First-principles data

GdAlO3 perovskite (space group #62), substitutional germanium impurity at the aluminum site, 1 out of 8
functional: PBEsol
substitution energy: 5.37 eV

ZrNi6Si4 (space group #187), substitutional gallium impurity at the silicon site (6-fold site), 1 out of 12
functional: r2SCAN
substitution energy: 0.54 eV

InAl3B4As8 (space group #8), substitutional antimony impurity at the arsenic site (site 6 of 8), 1 out of 24
functional: PET-MAD-S 1.6 (machine-learned potential)
substitution energy: 0.22 eV

TaPtS2Se2 (space group P3m1), Fe substituting for Ta, 1 in 4
functional: LDA
remark: doubtful: it includes the strain energy of another functional's geometry
substitution energy: 1.64 eV

PtAu (space group #166), substitutional nickel impurity at the platinum site, 1 out of 16
functional: PBEsol
substitution energy: 0.27 eV

rhombohedral Bi, substitutional beryllium dopant, 1 out of 32
functional: PBEsol
remark: doubtful: it relaxed to a cell whose proportions differ from the given one's by over 8%
substitution energy: 1.79 eV

tistarite (Ti2O3), substitutional silicon impurity at the oxygen site, 1 out of 24
functional: HSE06
substitution energy: 9.72 eV

alpha-Na2UO4, substitutional calcium impurity at the sodium site, 1 out of 8
functional: MACE-MPA-0 (machine-learned potential)
substitution energy: -2.75 eV

Ca2Pd3Sb (space group #194), substitutional indium impurity at the antimony site, 1 out of 6
functional: PBEsol
substitution energy: 0.64 eV

HfTaVC2 (space group R3m), Si substituting for C (next to 3 Ta and 3 V), 1 in 14
functional: r2SCAN
substitution energy: 3.11 eV

Sc2InN3 (space group #47), substitutional zinc impurity at the indium site, 1 out of 4
functional: HSE06
remark: doubtful: it includes the strain energy of another functional's geometry
substitution energy: 1.32 eV

Cd2HgSe2Te (space group #44), substitutional bismuth impurity at the tellurium site, 1 out of 5
functional: PBEsol
substitution energy: 1.61 eV

Hf3Ti7Ga3Sb3 (space group P-62m), As substituting for Sb, 1 in 6
functional: PBEsol
substitution energy: -1.08 eV

rock-salt HfN, substitutional lutetium impurity at the hafnium site, 1 out of 27
functional: PET-OMAD-S (machine-learned potential)
substitution energy: 0.29 eV

Ru2Al3 (space group #139), substitutional lithium impurity at the ruthenium site, 1 out of 18
functional: PBEsol
substitution energy: 1.20 eV

Ti3NbGe8 (space group #21), substitutional vanadium impurity at the niobium site, 1 out of 4
functional: r2SCAN
substitution energy: 0.70 eV